Computed values

trigonal LaCa7N3 (P3m1); r²SCAN+rVV10; calculated E_g (1L) 0.00 eV
MnOCl (P21/m); hybrid DFT (HSE06); calculated E_g (1L) 2.26 eV
tetragonal AlCa2O3Br (P4/nmm); hybrid DFT (HSE06); calculated E_g (1L) 5.81 eV
monoclinic InBiCl6 (C2); hybrid DFT (HSE06); calculated E_g (1L) 4.89 eV
monoclinic AlGa2Te3 (C2/m); hybrid DFT (HSE06); calculated E_g (1L) 2.27 eV
triclinic NaSCN·2H2O (P-1); hybrid DFT (HSE06); calculated E_g (1L) 5.21 eV
rhombohedral Ga2EuI6 (R3); hybrid DFT (HSE06); calculated E_g (1L) 3.06 eV
monoclinic HgUO8Te2 (C2/m); r²SCAN+rVV10; calculated E_g (1L) 2.67 eV; calculated lowest single-layer direct bandgap 2.68 eV; calculated E_g (monolayer, with SOC) 2.41 eV
Cu2MoS4 (I-42m); hybrid DFT (HSE06); calculated E_g (1L) 2.09 eV
hexagonal NbTe2 (P-6m2); hybrid DFT (HSE06); calculated E_g (1L) 0.41 eV
monoclinic Ce2CaBr6 (C2/m); hybrid DFT (HSE06); calculated E_g (1L) 1.00 eV
orthorhombic AlAuS2 (Ibam); hybrid DFT (HSE06); calculated E_g (1L) 2.87 eV
PtSe2 (R-3m); r²SCAN+rVV10; calculated E_g (1L) 1.57 eV; calculated lowest single-layer direct bandgap 1.80 eV; calculated E_g (monolayer, with SOC) 1.39 eV
orthorhombic ordered SnTe0.5Se1.5 (Pmn21); hybrid DFT (HSE06); calculated E_g (1L) 0.55 eV
triclinic SbPS (P1); hybrid DFT (HSE06); calculated E_g (1L) 2.17 eV
hexagonal GaTe (P63/mmc); hybrid DFT (HSE06); calculated E_g (1L) 2.24 eV
monoclinic CeBr4 (C2/m); hybrid DFT (HSE06); calculated E_g (1L) 2.16 eV
monoclinic C5H9LiO2 (P21/c); hybrid DFT (HSE06); calculated E_g (1L) 6.64 eV
Co3MnO8 (R-3m); r²SCAN+U+rVV10; calculated E_g (1L) 1.76 eV; calculated lowest single-layer direct bandgap 1.91 eV
InBrF (C2/m); hybrid DFT (HSE06); calculated E_g (1L) 3.56 eV
tetragonal PbAtF (P4/nmm); r²SCAN+rVV10; calculated E_g (1L) 2.07 eV; calculated lowest single-layer direct bandgap 2.59 eV; calculated E_g (monolayer, with SOC) 1.45 eV
triclinic NaP15 (P-1); hybrid DFT (HSE06); calculated E_g (1L) 2.14 eV
Li2PuBr6 (P-31m); hybrid DFT (HSE06); calculated E_g (1L) 2.32 eV
monoclinic FeMn3Cl8 (C2/m); hybrid DFT (HSE06); calculated E_g (1L) 3.63 eV
monoclinic CdTlBr2F (P21/m); hybrid DFT (HSE06); calculated E_g (1L) 4.40 eV
Cs(NH3)2Se (Cmcm); r²SCAN+rVV10; calculated E_g (1L) 0.00 eV
monoclinic C8H4O4Sn (C2); hybrid DFT (HSE06); calculated E_g (1L) 3.47 eV
hexagonal AlTe (P63/mmc); r²SCAN+rVV10; calculated E_g (1L) 2.09 eV; calculated lowest single-layer direct bandgap 2.70 eV; calculated E_g (monolayer, with SOC) 1.97 eV
tetragonal CmOI (P4/nmm); hybrid DFT (HSE06); calculated E_g (1L) 4.62 eV
triclinic SrSb2F12 (P-1); hybrid DFT (HSE06); calculated E_g (1L) 7.55 eV
triclinic C20H12Cd3N14S6 (P-1); hybrid DFT (HSE06); calculated E_g (1L) 3.21 eV
rhombohedral HfSe2O6 (R3); hybrid DFT (HSE06); calculated E_g (1L) 5.77 eV